Computed values

compound  case  method  remark  net growth per cycle of molybdenum at a deposition temperature of 400 °C [atoms/nm²]
thermal ALD growth of Mo on the Mo(110) surface by alternating pulses of CpMo(η3-allyl)(CO)2 and O2  doses: 10 Pa for 2 s then 100 Pa for 10 s, with 5 s purges  a mean-field microkinetic model on RPBE//rev-vdW-DF2 (worse than guessing on published processes)  this model missed its lab check; the precursor already loosens a ligand as it lands; the model has no sink for the precursor's carbon, so any that stays limits growth; saturation is unsure, as dense layers rebuild the surface; self-limited growth  1.3